Computed values

At the PET-MAD-S 1.6 (machine-learned potential) level, WAgGa (P4/nmm) shows an enthalpy of formation of 0.1 eV/atom.

At the DFT-PBEsol level, ZrAgGa2 (P4/mmm) (at 4.5 GPa) shows a DOS within ~0.2 eV of E_F of 0.344 states/eV per atom and an average Fermi velocity of 6.394 10⁵ m/s.

According to MS1, RuPtO4 (Cmmm) has a DOS within ~0.2 eV of E_F of 0.552 states/eV per atom.

According to DFT-r2SCAN, V2Fe (Fddd) has an enthalpy of formation of 0.1 eV/atom.

According to DFT-PBEsol, Ti2Ag (I4/mmm) (remark: without LO-TO splitting) has a highest phonon wavenumber at q = 0 (without LO–TO splitting) of 296 cm⁻¹.

According to DFT-r2SCAN, Hf2ZrC3 (I4/mmm) has a V/N of 13 Å3/atom.

According to MACE-MPA-0 (machine-learned potential), LaNiAl4Ge2 (R-3m) ((0001) plane strained biaxially by +2%, remaining dimensions unchanged) (remark: without LO-TO splitting) has a highest phonon wavenumber at q = 0 (without LO–TO splitting) of 276 cm⁻¹.

According to DFT-HSE06, YLaInSn (F-43m) (lattice parameters set to CaLaInSn values) has a softest optical mode frequency at q = 0 (negative if unstable) of 86.82 cm⁻¹.